## NiSi (space group Pnma), O_i defect, with one nickel atom dislodged from its original site
r²SCAN results
remark: not checked against measurements
relative formation energy of O (most stable site = 0) under extreme Ni-rich conditions, at which a native defect forms at no energy cost: 0.55 eV
relative formation energy of O (most stable site = 0) under extreme Si-rich conditions, at which a native defect forms at no energy cost: 2.05 eV
E_f − E_f,min for O sites at mid-range chemical potentials: 0.99 eV